Simulation summary

ωB97M-V//ωB97X-D3(BJ) gives the gas-phase reaction HfI4 + B(OH)(OSiH3)2 → Hf(OB(OSiH3)2)I3 + HI (second reactant: a molecular model of boron's hydroxyl; surface modeled: silica) (remark: another of the model's groups binds in the highest saddle, which may lie too low) a Eckart tunneling factor at the highest transition state (100 °C) of 1.1, a Eckart tunneling factor at the highest transition state (200 °C) of 1.1, a Eckart tunneling factor at the highest transition state (300 °C) of 1 and a Eckart tunneling factor at the highest transition state (400 °C) of 1. CCSD(T)//ωB97X-D3(BJ) gives the process e⁻ + CrO2(OH)2 → CrO2(OH)⁻ + OH (DEA, gas phase) (remark: not checked against measurements; some of this molecule's thresholds have a large triples correction) a thermochemical threshold energy at 0 K of 1.30 eV. RPBE//rev-vdW-DF2 gives the reaction Co(acac)* → Co(CH3C(O)CHC(CH2)O)* + H* on Co(0001) (acac: acetylacetonate) (remark: this method puts whole depositions too far uphill) a reaction energy (each species adsorbed separately) of -0.11 eV. LAK on r2SCAN geometries gives an O atom (bonded to 3 In and 1 Zn at 2.10 to 2.19 Å) in non-crystalline In–Ga–Zn oxide with [In]:[Ga]:[Zn] = 3:1:2 (defect-free, quenched sample 3) (remark: such values missed their lab check; a learned potential made the glass) a quadrupole coupling C_Q of ¹⁷O of -1.20 MHz. r²SCAN gives an O atom (bonded to 1 Ga and 3 Zn at 1.94 to 2.10 Å) in a-Ga-Zn-O (cation ratio Ga:Zn = 1:1) (defect-free, quenched sample 1) (remark: such values missed their lab check; a learned potential made the glass) a quadrupole coupling C_Q of ¹⁷O of -4.92 MHz and a field-gradient asymmetry η of 0.22. HSE06 on r2SCAN geometries gives an O atom (bonded to 3 Ga; 3.62 Å from the defect) at interstitial H (charge -1; as a hydroxyl; nearest metals Ga at 2.4 Å, Ga at 2.5 Å, Ga at 2.5 Å, Ga at 2.6 Å and Ga at 2.9 Å) in amorphous Ga2O3 (remark: such values missed their lab check; a learned potential made the glass; metals trap two of the electrons, and in HSE06 such forms are almost never as stable as charge +1) a quadrupole coupling C_Q of ¹⁷O of 6.13 MHz. r2SCAN+rVV10 gives the reaction Si-C + HF → Si-F + H-C of one molecule with one Si-C bond in a-SiCN:H with 21 at.% H (modeled as Si46N32C26H28) (at one 1.88 Å bond picked as typical, with the attacked Si bonded to 4 C, and the leaving C to 1 H and 3 Si at angles of 92°, 113° and 137° to the bond) (remark: the glass is a bond-switching model; this glass's gap and easiest reactions may be those of defects; the highest of 2 saddles) a zero-point correction to the transition-state energy (relative to the free gas and the empty glass) of -0.01 eV. harmonic transition-state theory on r2SCAN+rVV10//rev-vdW-DF2 predicts that decomposition of adsorbed (CH3)2NNH2 to adsorbed N(CH3)2 and adsorbed NH2 on Ir(111) with 11.6 preadsorbed F atoms per nm² (1.03 nm² cell) (remark: the same calculation in rev-vdW-DF2 missed its lab check on clean surfaces' barriers; any barrier to entering the layer is left out; may be too fast, as any rise to the separated fragments isn't counted) has a log10 of the reaction probability per collision from the gas (300 °C, if the layer doesn't block it) of 0.0. optB88-vdW on rev-vdW-DF2 geometries gives an ordered monolayer of the phosphonic acid C12H11O3P (R-PO(OH)2 → RPO3H* + H*, R = biphenyl-4-yl, H* on a surface anion) on (001) face of bare monoclinic HfO2 (3.79 molecules per nm², 2 per cell) (remark: this kind of calculation missed its lab check; such changes were mostly too negative; includes a rearrangement of the surface) a change in work function on coating (the step in the vacuum level, with no band bending) of -1.90 eV. optB88-vdW//rev-vdW-DF2 predicts that hydrogen transfer from Hf(NH)* to the Hf/N-terminated HfN(100) surface to give HfN* and H* (remark: the same calculation in rev-vdW-DF2 missed its lab check; the program warned about an electronic state; the barrier may be too low, as DFT didn't follow the whole path) has an activation barrier from the adsorbed reactant of 0.95 eV. ωB97X-D3(BJ) predicts that the gas-phase oxidative addition Rh(acac)(CO) + CH4 → RhH(acac)(CH3)(CO) (acac: acetylacetonate) (remark: a species has a lower, rearranged form) has a C-H distance (broken bond, in the product) of 2.38 Å, a C-H Mayer bond order (broken bond, in the product) of 0.05, a Rh-C distance (new bond in the product) of 2.04 Å, a Rh-C Mayer bond order (new bond in the product) of 1.02, a Rh-H distance (new bond in the product) of 1.50 Å and a Rh-H Mayer bond order (new bond in the product) of 0.96. ωB97M-V//ωB97X-D3(BJ) gives the gas-phase dissociative ionization e⁻ + Ru(cod)(CO)2 → Ru(CO)2⁺ + cod + 2 e⁻ (cod: 1,5-cyclooctadiene) (remark: not checked against measurements; far from the other functionals) a thermochemical threshold energy at 0 K of 9.86 eV.